amorphous SiO2 with 4.1 OH per nm², HfCl4 adsorbed on a full inhibitor layer of 2,2,6,6-tetramethyl-3,5-heptanedione (enol) (bound by Hthd + OH* → C11H19O2* + H2O; 1.4 per nm²), less one molecule per cell,, 1.45 nm² cell | r2SCAN+rVV10 (remark: one patch of a glass that a learned potential made; the slab has a lower form) | shortest distance from the molecule's Cl to the surface's H 2.27 Å | shortest distance from the molecule's Hf to the surface's O 2.26 Å | height of the precursor's Hf above the undisturbed layer's top heavy atom -2.3 Å | net Bader charge of the adsorbed molecule -0.07 e
amorphous Al2O3 with 7.2 OH per nm², MoO2Cl2 adsorbed on a full inhibitor layer of bis(dimethylamino)dimethylsilane (bound by SiMe2(NMe2)2 + H* → SiC4H12N* + C2H7N; 1.8 per nm²), less one molecule per cell,, 1.11 nm² cell | r2SCAN+rVV10 (remark: one patch of a glass that a learned potential made; the slab has a lower form) | shortest distance from the molecule's Cl to the surface's H 2.38 Å | shortest distance from the molecule's O to the surface's H 2.00 Å | shortest distance from the molecule's Mo to the surface's O 2.15 Å | height of the precursor's Mo above the undisturbed layer's top heavy atom -0.3 Å | net Bader charge of the adsorbed molecule -0.15 e